{"compound": "trigonal Ta2Te2SeS", "space_group": "P3m1, trigonal", "method": "r2SCAN meta-GGA", "remark": "doubtful: it includes the strain energy of another functional's geometry", "enthalpy of mixing ΔH_mix from the P3m1 end members Ta2Se3S and Ta2Te3S [meV per atom]": 4.344}